Computed values

Calculations on a (001) film of MgScNi (about 8 Å thick (on the ordered crystal's own axes), with In for the outermost Mg) with r2SCAN yield a work function Φ of 3.75 eV. Calculations on a (11-20) film of Sc4InAl (about 7 Å thick, with Ge for the outermost Al) with LDA yield a work function Φ of 3.87 eV. With r2SCAN, we obtain for the (100) facet of chromium diphosphide [C2/m, #12] (7.1 Å thick) a work function Φ of 4.71 eV. With HSE06, we obtain for the (110) surface of CrMnCoSi [F-43m] (4.0 Å film) (remark: doubtful) a work function Φ of 4.31 eV. With PBEsol, we obtain for a (100)-oriented slab of RuZn3 (thickness t ≈ 7 Å) a work function Φ of 4.42 eV. With MS0, we obtain for a (001) film of Y2NiSi2 (about 9 Å thick (on the ordered crystal's own axes), with La for the outermost Y) a work function Φ of 2.15 eV. Calculations on the (110) surface of TiTaMoRh [F-43m] (6.6 Å film) with MGGAC yield a work function Φ of 4.70 eV. With r2SCAN, we obtain for the (010) facet of CaIrSr2 [Pnma, #62] (4.8 Å thick) (remark: doubtful) a work function Φ of 2.60 eV. Calculations on the (010) facet of CoTi [Pnma, #62] (12.2 Å thick) with SOGGA yield a work function Φ of 4.40 eV. With PBEsol, we obtain for the (0001) facet of elemental tantalum [P6_3/mmc, #194] (13.7 Å thick) a work function Φ of 3.37 eV. Experiment gives Ta (bcc, Im-3m) a work function of 4.1 eV (average apparent electron work function). With PBEsol, we obtain for the (001) facet of CoGaGe [P4/nmm, #129] (10.9 Å thick) a work function Φ of 4.68 eV. With r2SCAN, we obtain for the (11-20) facet of AgAu [P-6m2, #187] (7.1 Å thick) a work function Φ of 4.67 eV.